Simulation summary

transition-state theory on rev-vdW-DF2//r²SCAN+rVV10 gives (cyclopentadienyl)tris(dimethylamido)hafnium adsorbed on a full inhibitor layer of (dimethylamino)dimethyl(octyl)silane (bound by SiMe2(nOct)(NMe2) → SiC11H26N* + CH3*; 1.3 per nm²) on clean (110) surface of tungsten (1.48 nm² cell, gas at 10 Pa) (remark: not checked against measurements; with estimated vibrations) a log10 of the equilibrium fractional coverage by the intact molecule, ignoring reactions (250 °C) of -8.2.